Formula, Case, Functional, Remark, ¹⁷O quadrupolar coupling constant C_Q [MHz]
amorphous InGaZnO4, "O atom (bonded to 1 In, 1 Ga and 2 Zn; 3.48 Å from the defect) at an O vacancy (charge 0; the missing O was bonded to 1 In and 3 Ga; nearest metals Ga at 1.8 Å, Ga at 2.3 Å, Ga at 2.3 Å, In at 2.4 Å and Ga at 3.6 Å)", LAK on r2SCAN geometries, such values missed their lab check; a learned potential made the glass; it may ionize in a larger cell, 3.33